First-principles data

- Ta4AuC2P (space group P-6m2): r2SCAN+SOC formation energy -0.70 eV per atom
- RuPd5GeSi2 (space group No. 38): PBEsol (remark: without LO-TO splitting) highest zone-center phonon frequency 389 cm⁻¹
- Li3NbS3Te (space group R3m), +1% biaxial strain in the (0001) plane: DSH calculated smallest direct gap 4.635 eV
- ScTl2InCl6 (space group No. 146), uniaxial strain ∥ [1-100]: -1.5%: PBEsol energy relative to the unstrained cell 0.181 meV/atom, uniaxial stress, positive in tension -0.122 GPa
- ordered ZnS0.25Te0.75 (space group No. 156): Stillinger-Weber (force field) bulk modulus 75 GPa
- As4S5 (space group No. 11): rVV10 calculated smallest direct gap 1.669 eV
- RhCo3Al4 (space group No. 123): PBEsol volume 11.7 Å³ per atom
- K4AgCl5 (space group R-3m): PBEsol0 calculated band gap 5.10 eV
- Sc3Ir2In (space group No. 123): PBEsol volume 18.2 Å³ per atom
- HgGaSTe (space group P-3m1): LDA lowest optical phonon at the zone centre (negative if imaginary) 13.11 cm⁻¹
- Y2Rh3Zn (space group No. 166): MN15-L density of states within about 0.2 eV of the Fermi level 0.524 states/eV per atom
- W3Ag (space group Immm): PBEsol bulk modulus 263 GPa
- LaScIn2O6 (space group No. 148), uniaxial strain ∥ [11-20]: -1.6%: PBEsol static dielectric constant 16.1
- ordered In0.5Ga0.5AsO4 (space group No. 2): TPSSh calculated band gap 2.03 eV
- BaAgZn2Ga (space group Imm2), at 1 GPa: PBEsol (remark: without LO-TO splitting) highest zone-center phonon frequency 182 cm⁻¹
- Pb3CdSeTe3 (space group Amm2): HLE16 calculated band gap 1.49 eV
- B6PAs3Sb2 (space group No. 156): r2SCAN+D4 volume 14.6 Å³ per atom
- SrPdIn (space group No. 187): PBEsol lowest optical phonon at the zone centre (negative if imaginary) 68.43 cm⁻¹
- RbKBaSnI6 (space group No. 146): HSE06 transverse speed of sound in a polycrystal 1.062 km/s, elastic Debye temperature 96.14 K
- MgY3N (space group No. 221), -3% equibiaxial strain in (001): rMGGAC (remark: doubtful: the average over energy may be far from the value at the Fermi level itself, and can even change the other way) density of states within about 0.2 eV of the Fermi level 0.735 states/eV per atom
- AgCuCdGeS4 (space group No. 82): M06-SX volume 21.4 Å³ per atom
- Ti2TaVMn (space group No. 42): MACE-MPA-0 (machine-learned potential) highest zone-centre vibration of the computed cell 248.7 cm⁻¹
- Rb2NaAlF6 (space group No. 164): SevenNet-l3i5 (machine-learned potential) shear modulus (Hill average) 8.52 GPa, Young's modulus (Hill average) 21.53 GPa, elastic constant C11 33.44 GPa, elastic constant C12 10.74 GPa, elastic constant C13 -1.25 GPa, elastic constant C33 53.72 GPa
- Ga2BAs2Sb (space group No. 44): r2SCAN-L volume 21.3 Å³ per atom
- CaAg2Sn3 (space group No. 191): BLYP volume 28.9 Å³ per atom
- ordered Zr0.5Ti0.5Zn5 (space group No. 12): PET-OMat-S (machine-learned potential) bulk modulus 88 GPa
- NiPt (space group Pm-3m): LDA (remark: without LO-TO splitting) highest zone-center phonon frequency 224 cm⁻¹
- TiRhPtIn (space group No. 119): HSE12s density of states within about 0.2 eV of the Fermi level 0.108 states/eV per atom
- In4NPAs2 (space group No. 160): HSE06 elastic Debye temperature 261.1 K
- HfSnS2Se2 (space group No. 8), -4.5% uniaxial deformation along [001], cell otherwise fixed: r2SCAN+D3(BJ)-ATM density of states within about 0.2 eV of the Fermi level 0.066 states/eV per atom, energy relative to the unstrained cell 17.94 meV/atom, uniaxial stress, positive in tension -5.352 GPa
- CsKCaBrI3 (space group No. 44): LDA formation energy -1.94 eV per atom
- TaW7 (space group No. 123): r²SCAN volume 16.1 Å³ per atom